r2SCAN+rVV10//rev-vdW-DF2 gives the reaction Al(N(CH3)2)(dmap)* → Al(dmap)* + N(CH3)2* on Al-terminated θ-CuAl2(001) (dmap: 1-dimethylamino-2-propoxide) (remark: the same calculation in rev-vdW-DF2 missed its lab check; the saddle has no imaginary mode on a rigid slab) an activation energy (Ea) relative to the adsorbed reactant state of 0.89 eV.
optB88-vdW//rev-vdW-DF2 gives the reaction RuCp(CO)2* → Ru(CO)2* + (Cp)* on Ru(0001) (remark: the same calculation in rev-vdW-DF2 missed its lab check; a much lower path may exist; DFT didn't follow the whole path) an activation energy (Ea) relative to the adsorbed reactant state of 1.09 eV.
RPBE//rev-vdW-DF2 gives the reaction Mo(N(CH3)2)2* → Mo(CH3NCH2)(N(CH3)2)* + H* on Mo(110) an activation energy (Ea) relative to the adsorbed reactant state of 1.03 eV.
RPBE//rev-vdW-DF2 gives the elementary step *SiClF3 → *SiF3 + *Cl on the Si/Ti-terminated (131) facet of TiSi2 (C54 structure, a < b < c) an activation energy (Ea) relative to the adsorbed reactant state of 0.34 eV and a saddle-point energy with respect to the gaseous reactant of 0.31 eV.
rev-vdW-DF2 predicts that the surface reaction ZnF2_ads → ZnF_ads + F_ads on single-crystal Rh(111) (remark: this method missed its lab check) has an activation energy (Ea) relative to the adsorbed reactant state of 0.14 eV and a saddle-point energy with respect to the gaseous reactant of -1.16 eV.
r2SCAN+rVV10//rev-vdW-DF2 gives the transfer of one hydrogen atom from CH4* to the surface, leaving CH3*, on Al/Ni-terminated NiAl(110) at an initial coverage of 12.8 Al* per nm² (0.94 nm² cell) (remark: the same calculation in rev-vdW-DF2 missed its lab check on clean surfaces' barriers) an activation energy (Ea) relative to the adsorbed reactant state of 1.59 eV, a saddle-point energy with respect to the gaseous reactant of 1.48 eV and a change in transition-state energy from the clean surface, with both energies relative to the gas of 0.30 eV.
optB88-vdW//rev-vdW-DF2 predicts that the reaction CH3CH* → CH3* + CH* on Al/Sc-terminated Al3Sc(111) (remark: the same calculation in rev-vdW-DF2 missed its lab check) has an activation energy (Ea) relative to the adsorbed reactant state of 1.76 eV.
rev-vdW-DF2 gives the reaction cyclo[CH2CH2CH2CHCHCH]* → chd* + H* on Al-terminated Al3Ti(110) (chd: 1,3-cyclohexadiene) (remark: this method missed its lab check) an activation energy (Ea) relative to the adsorbed reactant state of 1.21 eV.
r2SCAN+rVV10//rev-vdW-DF2 predicts that the bond scission step MoNI2* → MoI2* + N* on the Mo/N-terminated (001) facet of β-Mo2N (remark: the same calculation in rev-vdW-DF2 missed its lab check; only an estimate, as no saddle converged) has an activation energy (Ea) relative to the adsorbed reactant state of 1.19 eV.
r2SCAN+rVV10//rev-vdW-DF2 gives the reaction PF2* → PF* + F* on Ni/Si-terminated NiSi(010) (axes b < a < c) (remark: the same calculation in rev-vdW-DF2 missed its lab check) an activation energy (Ea) relative to the adsorbed reactant state of 0.19 eV.
optB88-vdW//rev-vdW-DF2 gives the reaction N2* → 2 N* on Si-terminated tetragonal MoSi2(112) precovered with 9.7 N per nm² (1.24 nm² cell) (remark: the same calculation in rev-vdW-DF2 missed its lab check on clean surfaces' barriers; the surface itself rearranges; the layer has a lower arrangement that the search missed; may include a further rebuilding of the surface) an activation energy (Ea) relative to the adsorbed reactant state of 0.85 eV.
r2SCAN+rVV10//rev-vdW-DF2 gives the reaction AlH2(Cp)* → AlH(Cp)* + H* on Al-terminated γ-TiAl(110) (remark: the same calculation in rev-vdW-DF2 missed its lab check; a bond is so stretched that an adsorbate may be little more than its pieces; the saddle has no imaginary mode on a rigid slab; the path may not begin at the reactant's pose; the slab's lower magnetic state isn't used) an activation energy (Ea) relative to the adsorbed reactant state of 0.24 eV.
optB88-vdW//rev-vdW-DF2 gives the decomposition of adsorbed BOC(CH3)(CHC(CH3)(O)) to adsorbed acetylacetonate and adsorbed atomic boron on the (111) surface of copper (acac: acetylacetonate) (remark: the same calculation in rev-vdW-DF2 missed its lab check) an activation energy (Ea) relative to the adsorbed reactant state of 2.09 eV.
rev-vdW-DF2 predicts that scission of SiHCH2CHCH2* into SiCH2CHCH2* and H* on the (100) face of the δ phase of Ni2Si terminated by Ni (axes b < a < c) (remark: this method missed its lab check) has an activation energy (Ea) relative to the adsorbed reactant state of 0.29 eV.
r2SCAN+rVV10//rev-vdW-DF2 predicts that the surface reaction CH3N(C)CHCN(CH2)CH3_ads → CH3N(C)CHCN(CH)CH3_ads + H_ads on single-crystal Co(0001) (remark: the same calculation in rev-vdW-DF2 missed its lab check; its magnetic state may differ from rev-vdW-DF2's) has an activation energy (Ea) relative to the adsorbed reactant state of 0.56 eV.
RPBE//rev-vdW-DF2 gives the reaction Nb(CO)3* → Nb(CO)2* + CO* on Si-terminated NbSi2(10-12) an activation energy (Ea) relative to the adsorbed reactant state of 0.34 eV.